With PBE0-D3(BJ)//ωB97X-D3(BJ), we obtain for the gas-phase dissociative electron attachment e⁻ + GeHMe2Cl → GeMe2Cl + H⁻ (remark: not checked against measurements) a thermochemical threshold energy at 0 K of 2.81 eV.